Computed values

Hf4O (Cmce) / DFT-r2SCAN / cell volume per atom 18 Å³ per atom
ClMnS2Sb (C2/m) / DFT-r2SCAN / cell volume per atom 23 Å³ per atom
As2Ba2OZn2 (P6_3/mmc) / DFT-r2SCAN / cell volume per atom 23 Å³ per atom
AuGa5Sc6 (Cmmm) / DFT-r2SCAN / cell volume per atom 19 Å³ per atom
Sc3Si2Zn4 (P-62m) / DFT-r2SCAN / cell volume per atom 16 Å³ per atom
GaMg3Sn4Sr2 (P-4m2) / DFT-r2SCAN / cell volume per atom 28 Å³ per atom
HoPr2Rb3Te6 (C2/m) / r²SCAN+rVV10 / cell volume per atom 38 Å³ per atom
RbBiCdSe3 (P21/m) / r²SCAN+rVV10 / cell volume per atom 32 Å³ per atom
Ba2ClF2I (P4mm) / r²SCAN+rVV10 / cell volume per atom 27 Å³ per atom
Sc2Nb4Al3C3 (C2/c) / DFT-r2SCAN / cell volume per atom 15 Å³ per atom
Ni5Th3 (P-62m) / DFT-r2SCAN / cell volume per atom 18 Å³ per atom
Al4Ir2Y (Pnma) / DFT-r2SCAN / cell volume per atom 17 Å³ per atom
K3Mg2NaPb2 (Pm) / DFT-r2SCAN / cell volume per atom 38 Å³ per atom
FeY (Cmcm) / DFT-r2SCAN / cell volume per atom 22 Å³ per atom
In2Mg3Sc3 (Amm2) / DFT-r2SCAN / cell volume per atom 23 Å³ per atom
Mg2HfCo9 (R-3m) / DFT-r2SCAN / cell volume per atom 13 Å³ per atom
Cr3MoV6 (P2_1/m) / DFT-r2SCAN / cell volume per atom 13 Å³ per atom
PuS4Tl2Y (P2/m) / r²SCAN+rVV10 / cell volume per atom 26 Å³ per atom
Ba2FP (P3m1) / r²SCAN+rVV10 / cell volume per atom 33 Å³ per atom
Ga2RhY6 (P-62m) / DFT-r2SCAN / cell volume per atom 26 Å³ per atom
AlAu2Ti (P4/mmm) / DFT-r2SCAN / cell volume per atom 16 Å³ per atom
Cu3MnS4 (I-42m) / DFT-r2SCAN / cell volume per atom 18 Å³ per atom
BaLa3Mn4O10 (Cc) / r²SCAN+U / cell volume per atom 14 Å³ per atom
Ca3In2Sn3 (Cmcm) / DFT-r2SCAN / cell volume per atom 29 Å³ per atom